Compound & Space group & Case & Method & Calculated E$_g$^dir [eV] \\
\hline
Na$_3$Ag$_3$Sb$_2$ & R$\bar{3}$m & -1% uniaxial strain along [0001] & r2SCAN meta-GGA & 0.851 \\
ScGaZnO$_4$ & R3m & +0.75% biaxial strain in the (0001) plane & HSE06 hybrid DFT & 4.230 \\